Within HSE, Sb incorporated on the S sublattice in 2H-WS2 (P63/mmc, no. 194) is found to have a distance from the Sb atom to its nearest neighbour, W (charge -1) of 2.70 Å and a displacement of the Sb atom from the lattice site (charge -1) of 0.35 Å.